Calculated properties

DD-PBE0 on HSE06 geometries run on wurtzite GaN, pair made of a Zn substitutional on Ga and a Mn substitutional on Ga, charge 0, spin 3/2, about Cs symmetry, nucleus: Mn with 4 N at 1.81 to 1.94 Å, part of the defect and with the most spin (remark: not checked against measurements) finished: e²Qq/h (⁵⁵Mn) = 72.1 MHz
hybrid DFT (HSE06) run on antiferrodistortive SrTiO3, Mn substitutional on Ti, charge -2, spin 5/2, about Ci symmetry, nucleus: Mn with 6 O at 2.08 to 2.09 Å, part of the defect and with the most spin (remark: not checked against measurements; some of the distortion may be the host's own) finished: e²Qq/h (⁵⁵Mn) = -4.35 MHz, η_Q = 0.40